crystal  space group  case  functional  result
LaSc2NO2 (11-20) surface  P-3m1  4.8 Å thick film  r²SCAN  average nearest-neighbor distance ⟨dNN⟩ 2.110 Å; film thickness (nucleus to nucleus) 5.095 Å; shortest interatomic distance d_min 2.008 Å
HfTiNbSi6 (1 1 0) surface  Imm2  9.1 Å thick film  HSE06  density of electronic states g(E) within roughly 0.2 eV on either side of the Fermi level 0.386 states/eV per atom
hexagonal YGaO3  P6_3cm  Hf incorporated on the Y sublattice (site 1 of 2), 1-in-6 replacement  r²SCAN  unit cell dimension a 6.016 Å; c lattice constant 11.68 Å; average distance from the impurity site to the 7 nearest atoms 2.158 Å; relative variation of the volume per atom -0.686 %
Zr3Pd4Sb4  P1  neutral Pd monovacancy (site 3 of 4), 33-atom cell, μi = μi(pure element)  PBEsol  defect formation enthalpy ΔHf 1.50 eV